First-principles data

BEEF-vdW gives Zr2MoC [P-6m2, #187] a mean atomic volume of 16.9 Å³/atom.
DFT-PBEsol predicts that CsRb3Se2 [P-4m2, #115] has a mean atomic volume of 43.4 Å³/atom.